With r²SCAN, we obtain for Sc2SnO (P3121) an incompressibility of 85 GPa.
With r2SCAN+rVV10, we obtain for Ga4SnSb2Te (I-42m) an incompressibility of 51 GPa.
With r²SCAN, we obtain for Li3Zr12O8N8 (P2/m) an incompressibility of 137 GPa.
With r2SCAN+rVV10, we obtain for Mg2CdBe2Te5 (Cc) an incompressibility of 47 GPa.
With r²SCAN, we obtain for YNb3O6 (P-62m) an incompressibility of 173 GPa.
Calculations on Li2YBiTe (R-3m) with r2SCAN+D4 yield an incompressibility of 23 GPa.
With r²SCAN, we obtain for Be2Si2C3 (I-4m2) an incompressibility of 221 GPa.
Calculations on Tl2SrO4 (Pnma) with r²SCAN yield an incompressibility of 117 GPa.
With r2SCAN+rVV10, we obtain for SnGe9 (I-4) an incompressibility of 70 GPa.
With r²SCAN, we obtain for CsSc6Ir6Al2Te2 (P-4m2) an incompressibility of 68 GPa.
With r²SCAN, we obtain for Rb6Ta5V5O28 (Pm) an incompressibility of 102 GPa.
Calculations on BaSc2TeSe2S (Cmcm) with r²SCAN yield an incompressibility of 57 GPa.
With r²SCAN, we obtain for Pt2Ge5 (C2/c) an incompressibility of 123 GPa.
With r²SCAN, we obtain for rock-salt ScAs (Fm-3m) an incompressibility of 92 GPa.
Calculations on HgGe10 (P6/mmm) with r2SCAN+rVV10 yield an incompressibility of 65 GPa.
With r2SCAN+rVV10, we obtain for In2SeS2 (R3m) an incompressibility of 37 GPa.
With r2SCAN+U, we obtain for Mg2MoO4 (P4122) an incompressibility of 151 GPa.
Calculations on Cd2TeS (I-42d) with r²SCAN yield an incompressibility of 49 GPa.
With r²SCAN, we obtain for Ca7MnHf6N14 (R-3) an incompressibility of 178 GPa.
Calculations on NiPt2P6 (P-3) with r²SCAN yield an incompressibility of 177 GPa.
With r²SCAN, we obtain for Cu2ZnSiTe2Se2 (C2) an incompressibility of 63 GPa.
Calculations on yttrium tritelluride (Cmcm) with r2SCAN+D4 yield an incompressibility of 43 GPa.
With r²SCAN, we obtain for BaMg2Au4 (I4/mmm) an incompressibility of 72 GPa.
With r2SCAN+rVV10, we obtain for Bi9Te13 (Cm) an incompressibility of 11 GPa.